formula & system & functional & remark & result \\
\hline
6-cation-layer (0001) free-standing slab of La$_{2}$O$_{3}$ in the hexagonal P-3m1 phase & indexed on a 3.9 × 3.9 × 6.1 Å cell, 2×2 cell, bare, 2 Sr for La and 1 O vacancy per 53 Å² cell, dopants in the second cation layer & r²SCAN+rVV10 & not checked against measurements & solution energy (taking up rock-salt SrO and giving off hexagonal La2O3) 0.689 eV per Sr; vacuum-level offset of the doped film minus that of the undoped film (dopant-side face relative to the opposite face) 0.19 eV \\
M-phase (P21/c) Hf$_{0.5}$Zr$_{0.5}$O$_{2}$ ($\bar{1}$11) film with 6 layers of metal ions and vacuum on both sides & Hf and Zr in alternate planes, with 2 H2O taken up on each face, doped with 1 Sr for Hf and 1 O vacancy per 44 Å² cell, dopants in the second cation layer at the face with the higher vacuum level before doping & r²SCAN on r²SCAN+rVV10 geometries & not checked against measurements & dopant formation energy with rock-salt SrO as source and monoclinic HfO$_{2}$ as sink 1.458 eV per Sr \\